[PBEsol on HSE06 geometries] bixbyite indium oxide (Ia-3), (Si_{In}–O_{i}) defect complex, S = 1/2 center of charge +2 and roughly C1 symmetry, on the In site coordinated by 6 O at 2.19 Å on average: net spin on all the In atoms = 0.00 electrons, net spin on all the O atoms = 1.00 electrons, net spin on all the Si atoms = -0.01 electrons